CH3N(CH3)NH adsorbed on the nitrogen-terminated (10-11) face of epsilon-phase TaN / r2SCAN+rVV10//rev-vdW-DF2 (remark: the same calculation in rev-vdW-DF2 missed its lab check) / formation energy relative to CH4(g), NH3(g) and H2(g): 0.97 eV